First-principles data

- Cu1 La3 S7 Zr1 in #173, -2.4% (101̄0) biaxial strain: HISS mean electron mass 0.70 m_e
- Au1 Cs2 P1 in #63: PBEsol mean electron mass 0.37 m_e
- Be1 Hg1 Se3 Zn1 in #8: PBEsol mean electron mass 0.10 m_e
- ordered In₀.₂₅Ga₀.₇₅N in #160, under +4.5% shear between [0001] and [11̄00]: r2SCAN mean electron mass 0.12 m_e
- Na2PtS2 in Immm, +1.6% uniaxial strain along [010]: HSE06 (remark: doubtful) mean electron mass 0.41 m_e
- Cs2 Cu1 F6 Rh1 in #225: WC mean electron mass 1.27 m_e
- IrAuS4 in P2/m, +2.25% biaxial strain in the (001) plane, other dimensions held: r2SCAN (remark: doubtful) mean electron mass 0.52 m_e
- perovskite MgGeO₃ in #62: PBEsol mean electron mass 0.38 m_e